Calculated properties

| crystal | space group | case | method | result |
|---|---|---|---|---|
| Au1 O2 Sr1 | C2/m | - | DD-r2SCANH | theoretical band gap 3.3 eV |
| Ba3 La4 O9 | R32 | - | r2SCAN+D4 | mean electronic relative permittivity 3.970; long-wavelength refractive index (mean over directions) 1.992; birefringence (extraordinary less ordinary index) -0.014 |
| Bi1 Cu1 O8 W2 | P1 | -1% isotropic strain within the (001) plane | PBEsol | energy relative to the unstrained cell 1.540 meV/atom; mean in-plane stress, positive in tension -1.864 GPa |
| Mg3PbSe4 | I-42m | - | PET-OMAD-S (machine-learned potential) | volume 29 Å³ per atom |
| Au1 Ni4 Sc1 | F-43m | +3.6% uniaxial strain parallel to [111] | HSE06 | lowest optical phonon at the zone centre (negative if imaginary) 105.3 cm⁻¹ |
| Cl1 Cs1 F6 | R-3m | -1% uniaxial strain parallel to [11-20] | PET-MAD-S 1.6+D3(BJ) (machine-learned potential) | volume 17 Å³ per atom |
| CsBi2F7 | Cmmm | +1.5% uniaxial strain along [001], other dimensions held | PBEsol | lowest optical phonon at the zone centre (negative if imaginary) -53.10 cm⁻¹ |
| Y3PdCu2 | P4/mmm | - | PBEsol | volume 20 Å³ per atom |